Q: What does DFT (r2SCAN) give for an O atom (bonded to 1 In and 3 Zn; 2.74 Å from the defect) at an O vacancy holding two H (charge 0; as two H on metals; the missing O was bonded to 3 In and 1 Zn; nearest metals In at 2.0 Å, In at 2.1 Å, Zn at 2.5 Å, In at 2.6 Å and Zn at 3.2 Å) in amorphous oxide with a metal composition of In:Ga:Zn = 2:1:3 (remark: not checked against measurements; a learned potential made the glass; with the core hole its sign may differ)?
A: The initial-state ΔBE(O 1s) vs. the O mean in the defect-free film is 0.21 eV and the change in the atom's initial-state O 1s binding energy on introducing the defect is 0.06 eV.

Task: estimate the hybrid DFT (HSE06) result for Si<sub>i</sub> in 3C-SiC (space group F-43m) (3C polytype, charge +3, spin 1/2, about C3v symmetry, nucleus: C with 4 Si at 1.87 to 1.91 Å, 4.73 Å from the atom with the most spin, mean of 3 alike) (remark: the cell is far too small for this state).
Answer: carbon-13 contact hyperfine coupling 22.6 MHz, dipolar ¹³C hyperfine coupling constant T (A∥ = a<sub>iso</sub> + 2T) 0.04 MHz, spin density integrated over the atom's Voronoi cell 0.004 electrons and PAW-sphere s spin population of the atom 0.003 electrons

Task: estimate the transition-state theory on r²SCAN+rVV10 result for the etch step (*N)2(*NH)SiH + HF(g) → (*N)(*NH)SiHF + *NH (HF breaking the Si-N back bond (to *N)) on β-Si<sub>3</sub>N<sub>4</sub>(0001) with surface Si-H and NH densities of 6.0 and 6.0 nm⁻² (1.50 nm² cell) (remark: this method missed its lab check on barriers).
Answer: log10 of the elementary-step rate per free surface site in s⁻¹ from the gas at p = 1 Torr and T = 25 °C -6.4, log10 of the elementary-step rate per free surface site in s⁻¹ from the gas at p = 1 Torr and T = 250 °C -2.8, log10 of the elementary-step rate per free surface site in s⁻¹ from the gas at p = 1 Torr and T = 600 °C -0.9, log10 of the forward rate constant (s⁻¹) at 25 °C, starting from the adsorbed reactant -4.6, log10 of the forward rate constant (s⁻¹) at 250 °C, starting from the adsorbed reactant 2.4 and log10 of the forward rate constant (s⁻¹) at 600 °C, starting from the adsorbed reactant 6.1

Task: estimate the HSE06 on r²SCAN geometries result for a Zn atom (bonded to 3 O; to 4 O without the defect; 1.73 Å from the defect) at an O vacancy (charge 0; the missing O was bonded to 2 In and 2 Zn; nearest metals Zn at 1.6 Å, Zn at 1.7 Å, In at 2.0 Å, In at 2.3 Å and Ga at 3.3 Å) in amorphous oxide with a metal composition of In:Ga:Zn = 5:1:3 (remark: such values missed their lab check; a learned potential made the glass; the structure isn't a minimum in HSE06; the sign means little, as η is near 1).
Answer: zinc-67 quadrupolar coupling C_Q -12.8 MHz

Task: estimate the HSE06 at r²SCAN's lattice result for N<sub>i</sub>-Ti<sub>Hf</sub> in monoclinic HfO<sub>2</sub> (space group P2<sub>1</sub>/c) (charge +2, C1 symmetry, local vibrational mode: the 2nd highest of 2, an asymmetric O-N-O stretch) (remark: its lab check passed, but had no case like this).
Answer: mode frequency (harmonic) 1041 cm-1

Task: estimate the HSE06 on r²SCAN geometries result for a Zn atom (bonded to 4 O and 1 H; to 5 O without the defect; 2.11 Å from the defect) at an O vacancy holding one H (charge -1; as H on metal; the missing O was bonded to 2 In, 1 Ga and 1 Zn; nearest metals Ga at 1.9 Å, Zn at 2.1 Å, In at 2.2 Å, In at 2.4 Å and In at 3.6 Å) in amorphous oxide with a metal composition of In:Ga:Zn = 3:2:1 (remark: such values missed their lab check; a learned potential made the glass; it may ionize in a larger cell; metals trap two of the electrons, and in HSE06 such forms are almost never as stable as charge +1).
Answer: zinc-67 quadrupolar coupling C_Q 19.0 MHz

Q: What does ωB97X-D3(BJ) give for the gas-phase protolysis Ru(CH2CHCH2)2(cod) + HCl → Ru(CH2CHCH2)(cod)Cl + CH3CHCH2 (cod: 1,5-cyclooctadiene)?
A: The ΔS<sub>TS</sub> (298 K, 1 bar, singlet, step 2 of 2, vs. separated reactants) is -125.4 J/(mol K) and the zero-point energy contribution to the transition-state enthalpy relative to the separated reactants (singlet pathway, step 2 of 2) is 10.7 kJ/mol.

Q: What does DFT (r2SCAN) give for F<sub>i</sub> in wurtzite BeO (in the lowest form on its migration path) (remark: a rival form or path lies close; not checked against measurements)?
A: The relaxation volume for q = +1, E<sub>F</sub> at the VBM is 12.7 Å3 and the charge-state +1 relaxation volume, Fermi level pinned to the conduction band edge is 20.6 Å3.

Task: estimate the DD-PBE0 on r²SCAN geometries result for an extra Sr atom in organosilicate glass (SiCOH) with one methyl group to three Si (charge +1, Fermi level at mid-gap, mean over cells' lowest sites) (remark: not checked against measurements; the glass is a bond-switching model).
Answer: E<sub>sol</sub> vs. isolated Sr atom -2.40 eV

Task: estimate the r²SCAN on HSE06 geometries result for Y<sub>Zr</sub> in ordered Hf<sub>0.5</sub>Zr<sub>0.5</sub>O<sub>2</sub> (space group Pc) (polar orthorhombic phase, Hf and Zr in alternate (001) planes, charge 0, spin 1/2, about C1 symmetry, nucleus: O with 2 Hf at 2.05 to 2.28 Å and 1 Zr at 2.18 Å, 2.39 Å from the atom with the most spin) (remark: a lower, rearranged state exists; in a test radical the isotropic part was over 25% off the all-electron value).
Answer: ¹⁷O isotropic hyperfine coupling constant -46.5 MHz and anisotropic ¹⁷O hyperfine coupling constant b (A∥ = a + 2b) -45.3 MHz

Task: estimate the DFT (r2SCAN) result for polar orthorhombic (Pca21) HfO<sub>2</sub> with V on 12.5% of the cation sites and N on 6.25% of the anion sites (stress-free, one quasi-random Hf28V4O60N4 cell) (remark: not checked against measurements).
Answer: K<sub>VRH</sub> 168 GPa and isotropic aggregate shear modulus, (G<sub>V</sub> + G<sub>R</sub>)/2 81 GPa

Q: What does ωB97X-D3(BJ) give for the product complex of the gas-phase silylation Cu(iPr-amd) + SiHCl3 → Cu(SiCl3) + HiPr-amd (singlet; HiPr-amd: N,N'-diisopropylacetamidine, iPr-amd: N,N'-diisopropylacetamidinate)?
A: The relative entropy at 298 K and 1 bar (vs. separated reactants) is -166.5 J/(mol K) and the net Hirshfeld charge on the first reactant moiety is 0.34 e.

Task: estimate the hybrid DFT (HSE06) result for Re<sub>Si</sub> in zinc-blende Si<sub>0.5</sub>Ge<sub>0.5</sub> (an ordered alloy, charge 0, spin 1/2, about D2d symmetry, nucleus: Si with 4 Ge at 2.40 to 2.41 Å, 3.93 Å from the atom with the most spin, mean of 8 alike) (remark: the isotropic part lacks core polarization).
Answer: smallest-magnitude principal value of the ²⁹Si hyperfine tensor -20.8 MHz, intermediate-magnitude principal value of the ²⁹Si hyperfine tensor -20.8 MHz and largest-magnitude principal component of A(²⁹Si) -27.3 MHz

Q: What does r²SCAN+rVV10 on rev-vdW-DF2 geometries give for an ordered monolayer of the alcohol C4H10O (R-OH → RO* + H*, R = butyl, H* on a surface anion) on bare (010) facet of the β polymorph of Ga<sub>2</sub>O<sub>3</sub> (2.91 molecules per nm², 2 per cell) (remark: not checked against measurements; the uncoated surface has a lower, rebuilt form)?
A: The monolayer formation energy per molecule from the uncoated substrate and the vapor (negative values favorable) is -2.48 eV.

Q: What does DFT (r2SCAN) give for Ho-doped monoclinic ZrO<sub>2</sub> (P21/c) with Ho on 18.8% of cation sites and charge-compensating vacancies on 4.69% of O sites (stress-free, one quasi-random Zr26Ho6O61 cell) (remark: not checked against measurements; the polar phase is strongly distorted; a more distorted form of the stress-free polar phase is lower)?
A: The total energy relative to the ferroelectric orthorhombic phase (Pca21) is -24.5 meV per formula unit.

Task: estimate the PBEsol on HSE06 geometries result for Si<sub>La</sub>-N<sub>O</sub> in hexagonal La<sub>2</sub>O<sub>3</sub> (charge +1, spin 1/2, on the O site with 6 La at a mean 2.73 Å, about Cs symmetry, nucleus: Si with 4 O at 1.65 to 1.68 Å, part of the defect, 3.62 Å from the atom with the most spin) (remark: this charge is never the stable one).
Answer: spin density integrated over the atom's Voronoi cell 0.000 electrons

Task: estimate the r²SCAN+rVV10 result for the band of the antisymmetric C-H stretch of CH3 bonded to Al (2 modes per cell) at the reacting site after the step O-SiMe3* + AlMe2(OiPr) → O-AlMe(OiPr)* + SiMe4 (earlier: SiMe3(NMe2) binds at O-H and loses NMe2 as HNMe2) on α-cristobalite SiO<sub>2</sub>(101) with a single-silanol density of 4.9 nm⁻² (1.6 nm² cell) (remark: such values missed their lab check in r2SCAN+rVV10; the product may have lower forms).
Answer: harmonic wavenumber of the lowest mode in the band 3073 cm-1, position of the band's highest-lying mode in the harmonic approximation 3082 cm-1, vibrational wavenumber (harmonic, probing field normal to the surface) 3074 cm-1 and ν̃_harm for in-plane polarised light 3079 cm-1

Q: What does r²SCAN ΔSCF on r²SCAN+rVV10 geometries give for a C atom (in C6H18HfN3; bonded to 3 H and N; one of 6 alike) of the adsorbed product of the step O-H* + Hf(NMe2)4 → O-Hf(NMe2)3* + HNMe2 on hydroxylated (111)-oriented slab of bixbyite In<sub>2</sub>O<sub>3</sub> with 3.4 bridged OH groups per nm² (coverage 0.56 per nm²) (remark: not checked against measurements; the product may have lower forms)?
A: The C 1s binding-energy shift relative to gas-phase Hf(NMe2)4 (C bonded to 3 H and N), averaged over 8 atoms of this kind is -1.35 eV, the initial-state C 1s binding energy shift vs. C bonded to 3 H and N in gas-phase Hf(NMe2)4, mean of 8 such atoms is -0.45 eV and the C 1s core-level shift, final-state (screening) term, referenced to the average over 8 C bound to 3 H and N in gaseous TDMAH is -0.90 eV.

Task: estimate the DFT (r2SCAN) result for a free-standing 0.48 nm thick (110) film of ZrSi<sub>2</sub> (space group Cmcm) (8 atomic layers, both faces Si-terminated and cut 0.37 Å above the next Si layer, 300 K, current along [001]) (remark: not checked against measurements; partly reconstructed from the ideal cut).
Answer: ballistic conductance per unit width for a Fermi level shift of -0.2 eV 3.08 G₀/nm, ballistic conductance per unit width for a Fermi level shift of -0.1 eV 3.22 G₀/nm, ballistic conductance per unit width for a Fermi level shift of +0.1 eV 3.22 G₀/nm and ballistic conductance per unit width for a Fermi level shift of +0.2 eV 3.06 G₀/nm

Q: What does r²SCAN ΔSCF on r²SCAN+rVV10 geometries give for an O atom (in a molecule with no bond to the surface; bonded to C; one of 3 alike) of intact adsorbed tricarbonyl(1,3-cyclohexadiene)ruthenium on hydroxylated α-Al<sub>2</sub>O<sub>3</sub>(0001) surface with 15.3 bridging OH groups per nm² (coverage 0.73 per nm²) (remark: not checked against measurements)?
A: The core-level O 1s binding-energy shift (relative to O bonded to C in gaseous Ru(chd)(CO)3) is -0.89 eV, the initial-state part of the O 1s shift (relative to O bonded to C in gaseous Ru(chd)(CO)3) is -0.13 eV and the final-state (screening) part of the O 1s shift (relative to O bonded to C in gaseous Ru(chd)(CO)3) is -0.76 eV.

Q: What does rev-vdW-DF2 give for Ni(EtCp)2 adsorbed on Al/Ni-terminated NiAl(110) precovered with 4.9 C2H5 per nm² (1.64 nm² cell)?
A: The net atoms-in-molecules (AIM) charge of the adsorbate is 0.18 e, the work function shift upon adsorption is -0.39 eV and the maximum harmonic vibrational wavenumber of the adsorbate is 3155 cm-1.

Q: What does DFT (r2SCAN) give for Si diffusion along the Σ3 (112)[1-10] symmetric tilt grain boundary in fcc Cu (remark: this method missed its lab check)?
A: The ΔE<sub>sub</sub> of Si relative to the most stable Si state there is 0.00 eV, the relative energy of the substitutional Si–vacancy pair on Cu sites, referenced to the most stable Si state there is 0.67 eV and the ΔE of the Si interstitial or interstitialcy vs. the most stable Si configuration there is 1.04 eV.

Q: What does LAK + Landauer transport give for W substituting for Cu at the Σ5 (310)[001] symmetric tilt grain boundary in θ-CuAl2 (2.2 solute atoms per nm²) (remark: the same calculation in r2SCAN missed its lab check on pure metals' clean boundaries; may include another fault beside the boundary; the solute changed the boundary's structure; may not be converged)?
A: The additional specific resistance due to the solute is 0.704 fΩ m², the specific resistance (resistance × area) is 1.23 fΩ m², the mean electron reflection probability is 52.7 % and the G/A (Landauer) is 0.4291 ×10¹⁵ S/m².

Q: What does r²SCAN+rVV10//rev-vdW-DF2 give for SiIOCH(CH<sub>3</sub>)<sub>2</sub>* dissociating to CH<sub>3</sub>CH(CH<sub>3</sub>)O* + SiI* on Si/Ti-terminated C54 TiSi<sub>2</sub>(131) in the a < b < c axis convention (remark: the same calculation in rev-vdW-DF2 missed its lab check)?
A: The intrinsic activation energy of the surface step, from the adsorbed reactant is 0.48 eV.